Computed values

According to r2SCAN, tetragonal Ru2GaV (P4/mmm) has a near-Fermi-level density of states (DOS, window half-width ≈ 0.2 eV) of 0.369 states/eV per atom and an average band velocity magnitude at E_F of 3.642 10⁵ m/s.